Within HSE06, TaRuCoAl (F-43m) is found to have a calculated band gap of 0.0 eV.
Cr2B (I4/mcm) was studied in BLYP, where its density of states within about 0.4 eV of the Fermi level equals 0.825 states/eV per atom.
Within PET-OMat-S (machine-learned potential), SrCuP (P-6m2) is found to have a formation energy of -0.8 eV per atom.
Hf3Ti3Au2 (Pmmm) (periodic 1/1 multilayer) was studied in r2SCAN, where its density equals 11.80 g/cm³, its mean distance to the nearest neighbour equals 2.923 Å, its lattice constant a equals 4.313 Å, its lattice constant b equals 4.360 Å, its lattice constant c equals 8.032 Å and its mean distance from Hf to its 12 nearest neighbours equals 3.003 Å.
A two-dimensional structure of SnAsSe3 (bilayer, one layer rotated by 180°, Se directly above Se) was studied in rev-vdW-DF2, where its work function equals 5.4 eV.
Within r²SCAN+rVV10, Ir2CoNi (I-4m2) is found to have a density of states within about 0.4 eV of the Fermi level of 1.230 states/eV per atom.
HfTi6In (P-6m2) was studied in PET-OMat-S (machine-learned potential), where its shear modulus (Hill average) equals 21.95 GPa, its Young's modulus (Hill average) equals 61.14 GPa, its elastic constant C11 equals 125.2 GPa, its elastic constant C12 equals 88.83 GPa, its elastic constant C13 equals 70.78 GPa and its elastic constant C33 equals 142.8 GPa.
Mg2HgAs2 (P3m1) was studied in PBEsol, where its volume equals 21 Å³ per atom.